With LAK on r²SCAN geometries, we obtain for a Zn atom (bonded to 4 O; 3.46 Å from the defect) at interstitial H (charge -1; as a hydroxyl; nearest metals Zn at 2.4 Å, Zn at 2.4 Å, Ga at 2.5 Å, In at 2.9 Å and Ga at 2.9 Å) in low-density a-InGaZnO₄ (ρ = 5.53 g/cm³) (remark: such values missed their lab check; a learned potential made the glass; metals trap two of the electrons, and in HSE06 such forms are almost never as stable as charge +1; includes a lasting rearrangement of the glass) a ⁶⁷Zn quadrupole coupling constant (C_Q) of 17.4 MHz.